Calculated properties

Compound; Symmetry; Method; Density of electronic states g(E) within roughly 0.4 eV on either side of the Fermi level [states/eV per atom]
Pd8Sn2Bi; C2/m; DFT-HSE06; 0.340